Simulation summary

Formula  Theory  Remark  Relative stability of substitutional Cu (energy above the lowest-energy Cu state there) [eV]  Relative stability of the Cu_Al–V_Al pair (energy above the most stable Cu state there) [eV]  Relative stability of the Cu interstitial/interstitialcy (energy above the lowest-energy Cu state there) [eV]
Cu diffusion along the Σ11 (113)[1-10] symmetric tilt grain boundary in fcc Al  PBEsol  the same calculation in r2SCAN missed its lab check  0.00  0.69  0.23